Calculated properties

At the r²SCAN level, rhombohedral potassium indium fluoride (K6InF12) in R-3 shows a 300 K effective density of valence-band states NV of 2.7e+21 per cm³, a spacing between the uppermost valence band and the next one of like spin of 0.00 eV and an E_VBM − E_VBM(opposite spin) of 0.00 eV.

According to r2SCAN shifted to the HSE06 gap, orthorhombic CNSTl in Pbcm has a long-wavelength index of refraction of 2.19, an electronic contribution to the dielectric constant of 4.82, a 589 nm refractive index of 2.31, a birefringence Δn at long wavelengths of 0.311, a birefringence at a wavelength of 589 nm of 0.354 and an Abbe's number of 13.

According to r²SCAN, tetragonal intermetallic La5Mg4Ga in P4/mmm has a magnetisation μ0M of 0.015 T and a spin polarization P at the Fermi energy of 1 %.

At the r²SCAN level, Na4LiCl5 in C2/m shows an electron m* (∥ b) of 0.43 m_e and an effective electron mass m*e (⊥ to that direction) of 0.42 m_e.

According to r²SCAN, tetragonal ordered CaCu2Sn1.5Ge0.5 in P-4m2 has a ⟨q_Bader⟩(Ca) of 1.42 e, a ⟨q_Bader⟩(Cu) of -0.39 e, a ⟨q_Bader⟩(Sn) of -0.29 e and a ⟨q_Bader⟩(Ge) of -0.41 e.

At the r2SCAN+rVV10 level, monoclinic LiOH·H2O in C2/m shows a splitting of the top two valence bands of 0.12 eV.

At the r²SCAN level, hexagonal BBi2Hf6 in P-62m shows an interband contribution to ε2 at 0.5 eV of 30, an interband contribution to ε2 at 0.75 eV of 34, an interband contribution to ε2 at 1 eV of 34, an interband contribution to ε2 at 1.25 eV of 29, an interband contribution to ε2 at 1.5 eV of 25 and an interband contribution to ε2 at 2 eV of 22.

According to r2SCAN+rVV10, monoclinic C10H7N3O5Zn in Cc has a N 2p orbital occupancy per atom of 3.4, a normalized first moment of the occupied N 2p projected density of states about the VBM of -4.84 eV, a H 1s orbital occupancy per atom of 0.6 and a normalized first moment of the occupied H 1s projected density of states about the VBM of -6.22 eV.

At the r2SCAN+rVV10 shifted to the HSE06 gap level, monoclinic C4H12AgNS5 in Cc shows an absorption threshold for vertical transitions at α = 1 μm⁻¹ of 2.84 eV, a calculated blueshift of the absorption onset from the bandgap of 0.03 eV, an absorption threshold for vertical transitions at α = 10 μm⁻¹ of 3.42 eV, an α at 589 nm (direct transitions only) of 0.00 per μm and a limiting efficiency of a 0.5-micrometre-thick solar cell based on the direct absorption spectrum of 6.2 %.

At the r2SCAN+rVV10 level, rhombohedral bismuth aluminum chloride (Bi5Al3Cl12) in R-3c shows a formation energy of -1.34 eV atom⁻¹.

According to HSE06, tetragonal silver cadmium oxide (Ag2CdO4) in I4_1/a has a calculated minimum direct band gap of 2.15 eV and a calculated band gap including spin-orbit coupling of 2.15 eV.

At the r2SCAN+SOC level, rhombohedral sodium yttrium selenide (NaYSe2) in R-3m shows a SO split-off energy of 0.41 eV, a spin splitting of the valence band of 0.00 meV, a valence-band spin-splitting coefficient α of 0.00 eV Å, a CB spin splitting of 0.00 meV and a conduction band spin splitting parameter αc of 0.00 eV Å.

According to r2SCAN+U, trigonal lead uranium chloride (PbUCl6) in P-31c has a C11 of 22.0 GPa, a C12 of 9.4 GPa, a C13 of 13.7 GPa, a C33 of 28.6 GPa, a C44 of 13.1 GPa and a C15 of 3.8 GPa.

At the r²SCAN level, tetragonal sodium calcium protactinium fluoride (Na2CaPaF8) in I-4m2 shows a closest Pa–F contact distance of 2.31 Å, a closest Ca–F contact distance of 2.36 Å and a closest Na–F contact distance of 2.41 Å.

At the r²SCAN level, Pb2ZrTiO6 in I4mm shows a main component Vzz of the EFG tensor at Pb of -4.51 ×10²¹ V/m², an EFG asymmetry (Pb) of 0.58, a main component Vzz of the EFG tensor at Zr of 3.79 ×10²¹ V/m², an EFG asymmetry (Zr) of 0.00, a magnitude of the Zr quadrupole coupling constant of 16.1 MHz and a highest nuclear quadrupole resonance frequency of zirconium of 4.83 MHz.

According to r²SCAN, monoclinic intermetallic Pd2Au8Sn in C2/m has a density of states at the Fermi energy of 0.34 per eV per atom.

According to r2SCAN shifted to the HSE06 gap, monoclinic rubidium strontium neptunium oxide (RbSr2NpO6) in P2_1/c has an absorption threshold for vertical transitions at α = 1 μm⁻¹ of 3.31 eV, a calculated blueshift of the absorption onset from the bandgap of 0.13 eV, an absorption threshold for vertical transitions at α = 10 μm⁻¹ of 4.41 eV, an α at 589 nm (direct transitions only) of 0.00 per μm and a limiting efficiency of a 0.5-micrometre-thick solar cell based on the direct absorption spectrum of 1.4 %.

At the r²SCAN level, tetragonal intermetallic CaCu2Zn2 in I4/mmm shows a V/N of 17.4 Å^3/atom.

At the r²SCAN level, tetragonal lanthanum platinum silicide (LaPt3Si) in I4mm shows a modulus of rigidity of 56.8 GPa, an elastic modulus (E) of 153 GPa, a Poisson's ratio σ of 0.34, a volumetric mass density of 13.4 g/cc, a bulk modulus of 162 GPa and a universal anisotropy factor AU of 0.05.

According to HSE06, rhombohedral O6Pb2SbTm in R-3 (remark: 4f levels left out) has a calculated minimum direct band gap of 3.99 eV.

According to r²SCAN, Sc2Pt2In3Ge in Cm has an interband contribution to ε2 at 3 eV of 16 and an interband contribution to ε2 at 5 eV of 9.1.

At the r²SCAN level, orthorhombic dysprosium iron phosphide (DyFe5P3) in Pnma shows a closest Fe–P contact distance of 2.27 Å and a closest Dy–P contact distance of 2.82 Å.

At the r²SCAN level, KHo(SO4)2·H2O in P21/c shows a Bader volume averaged over K sites of 20.3 Å3, a Bader volume averaged over Ho sites of 12.6 Å3, a Bader volume averaged over H sites of 2.0 Å3, a Bader volume averaged over S sites of 3.4 Å3 and a Bader volume averaged over O sites of 15.4 Å3.

At the r²SCAN level, tetragonal intermetallic NbPt12Al3 in P4/mmm shows a closest Pt–Al contact distance of 2.68 Å, a Pt–Pt nearest-neighbor distance of 2.75 Å and a closest Nb–Pt contact distance of 2.77 Å.